DFT results

PBEsol gives the monoclinic FeTi2S4 (001) surface (C2/m) (slab thickness = 5.1 Å) (remark: doubtful) a surface energy per unit area of 1.64 J m⁻².

PBE+D3(BJ) gives the monoclinic InGaAl2P4 (010) surface (Cm) (slab thickness = 9.9 Å) a calculated energy band gap of 1.13 eV.

PET-OMat-S (machine-learned potential) predicts that monoclinic Ca4PAsI2 (C2/m) has an average volume per atom of 30.8 Å^3/atom.

PBEsol predicts that Mg4CdS5 (I-4m2) has a conduction-band effective mass of 0.25 m0.

r²SCAN+SOC gives the tetragonal RbAu4In2 (101) surface (I4/mcm) (slab thickness = 6.0 Å) a WF of 3.41 eV.

r²SCAN+D3(BJ) predicts that a neutral selenium vacancy (site 1 of 3) in trigonal SnPt2Se6 (P-3m1) (supercell of 36 atoms) (remark: doubtful: the average over energy may be far from the value at the Fermi level itself, and can even change the other way) has a N(E) within ~0.4 eV of EF of 0.202 states/eV per atom.

As measured, Cu (Fm-3m) has a mean surface energy of 1.72 J/m² (polycrystal). PBE gives the hcp Cu (0001) surface (P6_3/mmc) (slab thickness = 4.1 Å) (remark: doubtful: it includes the strain energy of another functional's geometry) a surface energy per unit area of 1.25 J m⁻².

r2SCAN gives a neutral lead vacancy in hexagonal Y5Pb3 (P6_3/mcm) (supercell of 32 atoms) a N(E) within ~0.4 eV of EF of 0.691 states/eV per atom.

HSE06@PBE gives a neutral oxygen vacancy (4-fold site) in monoclinic LiGaSiO4 (C2/m) (supercell of 28 atoms) a calculated largest eigenvalue gap in the neighborhood of the Fermi level of 3.787 eV and a calculated gap between the highest occupied and lowest unoccupied levels of 3.787 eV.

PET-MAD-S 1.6 (machine-learned potential) predicts that the cementite-type Pd3P (010) surface (slab thickness = 11.1 Å) has a surface energy per unit area of 1.45 J m⁻².

PBEsol gives the monoclinic Mg5ZnO6 (100) surface (C2/m) (slab thickness = 12.7 Å) a calculated lowest direct band-gap energy E_dir of 3.360 eV.

PBE+D3(BJ) predicts that niobium incorporated on the tin sublattice in monoclinic TiSnS4 (P2/m) (on 1 of 4 sublattice sites) has a N(E) within ~0.4 eV of EF of 0.239 states/eV per atom.